Calculated properties

According to r²SCAN, CdCr4Se8 (space group F-43m) has a formation energy of -0.73 eV/atom.